Computed values

Calculations on a free-standing (001) slab of antipolar orthorhombic (Pbca) Hf$_{0.5}$Zr$_{0.5}$O$_2$ with 6 cation layers (indexing cell: 10.0 × 5.2 × 5.1 Å, cation order: alternating Hf/Zr planes, adsorbates: none) with LDA on r2SCAN+rVV10 geometries (remark: not checked against measurements; it may have no barrier to the lower form; only metastable) yield an E$_{surf}$ (mean of both faces) of 2.02 J m⁻², a relative energy with the bulk monoclinic (P21/c) phase set to zero of 578.8 meV per cation and a magnitude of the vacuum potential step across the slab of 0.00 eV.